a-SiO₂ with a surface OH coverage of 4.1 per nm², (tert-butylimido)tris(dimethylamido)tantalum adsorbed on a full inhibitor layer of (dimethylamino)trimethylsilane (bound by SiMe3(NMe2) + H* → SiC3H9* + C2H7N; 2.8 per nm²), in-plane cell area 1.45 nm², pressure of the gas 10 Pa | transition-state theory on optB88-vdW//r2SCAN+rVV10 (remark: not checked against measurements; one patch of a glass that a learned potential made; the slab has a lower form; with estimated vibrations) | log10 of the equilibrium site occupancy (fraction of sites) by the intact molecule at 250 °C, neglecting reactions -7.8
hydroxylated m-HfO₂(1̄11) (2.3 terminal OH/nm², 2.3 bridging OH/nm²), MoO2Cl2 adsorbed on a full inhibitor layer of (dimethylamino)trimethylsilane (bound by SiMe3(NMe2) + H* → SiC3H9* + C2H7N; 3.1 per nm²), less one molecule per cell,, in-plane cell area 1.31 nm², pressure of the gas 10 Pa | transition-state theory on HSE06-D3(BJ)//r2SCAN+rVV10 (remark: not checked against measurements; the reference layer relaxed to a lower form; with estimated vibrations) | log10 of the equilibrium site occupancy (fraction of sites) by the intact molecule at 400 °C, neglecting reactions 0.0